First-principles data

| formula | system | method | remark | result |
|---|---|---|---|---|
| dissociation of AlH(CH3)2* into AlH(CH3)* and CH3* on the Al/Ni-terminated NiAl(110) surface precovered with 22.4 Ni atoms per nm² | 0.94 nm² cell | harmonic transition-state theory on rev-vdW-DF2 | this method missed its lab check on clean surfaces' barriers; an adsorbed state may be short-lived; the surface itself rearranges; the program warned about an electronic state; the layer rearranges into a lower form than its reference | log10 of the backward rate constant in s⁻¹ (300 °C, per site at unit coverages) 7.3 |
| reaction Si2H6* → 2 SiH3* on Ru/Si-terminated CsCl-type RuSi(110) precovered with 6.2 CO per nm² | 0.97 nm² cell | harmonic transition-state theory on RPBE//rev-vdW-DF2 | - | log10 of the backward rate constant in s⁻¹ (300 °C, per site at unit coverages) -7.3; log10 of the reaction probability per collision from the gas (300 °C, if the layer doesn't block it) -19.9 |
| reaction Pt(MeCp)(CH3)3* → Pt(MeCp)(CH2)(CH3)2* + H* on Pt(111) | - | harmonic transition-state theory on RPBE//rev-vdW-DF2 | an adsorbate's ring lies on the surface, and has nearly left its metal | log10 of the backward rate constant in s⁻¹ (300 °C, per site at unit coverages) 3.4 |
| the reaction Ru(cymene)(chd)* → Ru(cyclo[C(CH(CH3)2)CHCHC(CH2)CHCH])(chd)* + H* on Ru(0001) | chd: 1,3-cyclohexadiene, cymene: p-cymene | harmonic transition-state theory on RPBE//rev-vdW-DF2 | an adsorbate's ring lies on the surface, and has nearly left its metal | log10 of the backward rate constant in s⁻¹ (300 °C, per site at unit coverages) -5.7 |
| the reaction Al(CH3)* → Al* + CH3* on Al-terminated Al3Ta(110) precovered with 17.2 Al per nm² | 1.4 nm² cell | harmonic transition-state theory on RPBE//rev-vdW-DF2 | the surface itself rearranges; the saddle has no imaginary mode on a rigid slab | log10 of the backward rate constant in s⁻¹ (300 °C, per site at unit coverages) 8.9 |
| reaction of adsorbed Al(CH3)3F with adsorbed WF5 to form adsorbed Al(CH3)2F and W(CH3)F5 on W(110) | - | harmonic transition-state theory on optB88-vdW//rev-vdW-DF2 | the same calculation in rev-vdW-DF2 missed its lab check on barriers; a bond is so stretched that an adsorbate may be little more than its pieces; a lower path, on which other bonds change too, may exist; the path's real top is probably higher; only an estimate, as no saddle converged; further bonds break past the saddle | log10 of the backward rate constant in s⁻¹ (300 °C, per site at unit coverages) 10.1 |
| reaction Al(iPr-amd)I2* → AlI2* + iPr-amd* on Al/Cu-terminated θ-CuAl2(101) | iPr-amd: N,N'-diisopropylacetamidinate | harmonic transition-state theory on RPBE//rev-vdW-DF2 | - | log10 of the backward rate constant in s⁻¹ (300 °C, per site at unit coverages) 9.0; log10 of the reaction probability per collision from the gas (300 °C) -15.9 |
| surface reaction SiI3OCH(CH3)2_ads → SiI2OCH(CH3)2_ads + I_ads on Ti5Si3(0001), Si/Ti termination | - | harmonic transition-state theory on r2SCAN+rVV10//rev-vdW-DF2 | the same calculation in rev-vdW-DF2 missed its lab check on barriers; run without spin, with rev-vdW-DF2's change with spin added; the program warned about an electronic state; it probably has a faster way to split | log10 of the backward rate constant in s⁻¹ (300 °C, per site at unit coverages) -11.0; log10 of the reaction probability per collision from the gas (300 °C) 0.0 |
| the reaction SiH3CH3* → CH3* + SiH3* on Ni/Si-terminated NiSi(111) precovered with 1.9 Me-amd per nm² | 1.54 nm² cell, Me-amd: N,N'-dimethylacetamidinate | harmonic transition-state theory on RPBE//rev-vdW-DF2 | the layer rearranges into a higher form than its reference, and a lower one may exist; the barrier may be too high, as the path starts above the reactants' lowest state; the search may have missed a lower arrangement of the layer; only an estimate, as no saddle converged | log10 of the backward rate constant in s⁻¹ (300 °C, per site at unit coverages) -17.0 |
| the reaction Ti(N(CH3)2)3(Cp)* → Ti(cyclo[CCHCHCHCH])(N(CH3)2)3* + H* on Si-terminated C54-TiSi2(111) | - | harmonic transition-state theory on optB88-vdW//rev-vdW-DF2 | the same calculation in rev-vdW-DF2 missed its lab check on barriers; the surface itself rearranges | log10 of the backward rate constant in s⁻¹ (300 °C, per site at unit coverages) 3.8 |
| surface reaction O3(ads) → O2(ads) + O(ads) on Cp-covered Rh(211) (1.7 Cp nm⁻²) | 1.78 nm² cell | harmonic transition-state theory on rev-vdW-DF2 | this method missed its lab check on clean surfaces' barriers; it may split as it lands; the search may have missed a lower arrangement of the layer; no saddle was found on the path | log10 of the backward rate constant in s⁻¹ (300 °C, per site at unit coverages) -10.6 |
| CH3CH2I* → CH2CH2I* + H* step on Mo(110) with a PhCH3 precoverage of 1.1 nm⁻² | 1.75 nm² cell | harmonic transition-state theory on optB88-vdW//rev-vdW-DF2 | the same calculation in rev-vdW-DF2 missed its lab check on clean surfaces' barriers; an adsorbed state may be short-lived; the path may rise further; only an estimate, as no saddle converged; further bonds break past the saddle | log10 of the backward rate constant in s⁻¹ (300 °C, per site at unit coverages) 12.6 |
| surface reaction Si3H8* → SiH3SiH2SiH2* + H* over CoSi(100) (Co/Si termination) at an iPr-dad coverage of 0.6 per nm² | 1.56 nm² cell, iPr-dad: 1,4-diisopropyl-1,4-diazabutadiene | harmonic transition-state theory on RPBE//rev-vdW-DF2 | an adsorbed state may be short-lived | log10 of the backward rate constant in s⁻¹ (300 °C, per site at unit coverages) 10.6 |
| Si2H6* → SiH3SiH2* + H* on Cl-precovered, Si-terminated Mo3Si(110) (8.9 Cl/nm²) | 1.35 nm² cell | harmonic transition-state theory on rev-vdW-DF2 | this method missed its lab check on clean surfaces' barriers; the layer rearranges into a higher form than its reference, and a lower one may exist; no saddle, and the path may rise further | log10 of the backward rate constant in s⁻¹ (300 °C, per site at unit coverages) 8.3; log10 of the reaction probability per collision from the gas (300 °C, if the layer doesn't block it) -11.4 |
| the reaction Ir(C2H4)2(Cp)* → Ir(cyclo[CCHCHCHCH])(C2H4)2* + H* on Si-terminated IrSi(011) (axes b < a < c) | - | harmonic transition-state theory on r2SCAN+rVV10//rev-vdW-DF2 | the same calculation in rev-vdW-DF2 missed its lab check on barriers; an adsorbate's ring lies on the surface, and has nearly left its metal; the barrier may be far too high, as the path may not begin at the reactant's lowest pose | log10 of the backward rate constant in s⁻¹ (300 °C, per site at unit coverages) -7.5 |
| the reaction SiH2Cl2* → SiH2Cl* + Cl* on Si-terminated PtSi(011) (axes b < a < c) precovered with 5.1 F per nm² | 1.58 nm² cell | harmonic transition-state theory on RPBE//rev-vdW-DF2 | the surface itself rearranges; the layer rearranges into a higher form than its reference, and a lower one may exist | log10 of the backward rate constant in s⁻¹ (300 °C, per site at unit coverages) 1.5 |
| CH3CH2OH* → CH3CH2O* + H* on Ir(111) at an hfac precoverage of 1.9 nm⁻² | 1.61 nm² cell, hfac: hexafluoroacetylacetonate | harmonic transition-state theory on RPBE//rev-vdW-DF2 | - | log10 of the backward rate constant in s⁻¹ (300 °C, per site at unit coverages) 11.0 |
| reaction AlH(Cp)* → AlH* + (Cp)* on Al/Ru-terminated RuAl(110) | - | harmonic transition-state theory on optB88-vdW//rev-vdW-DF2 | the same calculation in rev-vdW-DF2 missed its lab check on barriers | log10 of the backward rate constant in s⁻¹ (300 °C, per site at unit coverages) 9.6 |
| reaction TiCpNCl3* → TiCpCl3* + N* on N/Ti-terminated TiN(100) | - | harmonic transition-state theory on rev-vdW-DF2 | this method missed its lab check on barriers; an adsorbed state has a lower form, perhaps behind a barrier; no saddle was found on the path | log10 of the backward rate constant in s⁻¹ (300 °C, per site at unit coverages) 9.0 |
| reaction MoO2Cl2* + SiI3* → MoO2Cl* + SiClI3* on hexagonal MoSi2(10-11) with Si termination | - | harmonic transition-state theory on rev-vdW-DF2 | this method missed its lab check on barriers; a lower path, on which other bonds change too, may exist | log10 of the backward rate constant in s⁻¹ (300 °C, per site at unit coverages) 1.2 |
| surface reaction of acac ligands with adsorbed H2O2 to adsorbed Hacac and OOH on Cu(111) | Hacac: acetylacetone (enol), acac: acetylacetonate | harmonic transition-state theory on r2SCAN+rVV10//rev-vdW-DF2 | the same calculation in rev-vdW-DF2 missed its lab check on barriers | log10 of the backward rate constant in s⁻¹ (300 °C, per site at unit coverages) 11.9 |
| surface reaction Mo(NH)I(ads) → MoI(ads) + NH(ads) on Mo/N-terminated β-Mo2N(001) | - | harmonic transition-state theory on rev-vdW-DF2 | this method missed its lab check on barriers; a lower path, on which other bonds change too, may exist | log10 of the backward rate constant in s⁻¹ (300 °C, per site at unit coverages) 6.0 |
| reaction Hf(MeCp)2N* → Hf(MeCp)2* + N* on Hf/N-terminated HfN(100) | - | harmonic transition-state theory on RPBE//rev-vdW-DF2 | the barrier may be far too high, as the path may not begin at the reactant's lowest pose | log10 of the backward rate constant in s⁻¹ (300 °C, per site at unit coverages) 8.1 |
| the reaction SiHI2* → SiHI* + I* on Si-terminated HfSi(210) (axes b < c < a) | - | harmonic transition-state theory on r2SCAN+rVV10//rev-vdW-DF2 | the same calculation in rev-vdW-DF2 missed its lab check on barriers | log10 of the backward rate constant in s⁻¹ (300 °C, per site at unit coverages) 9.0 |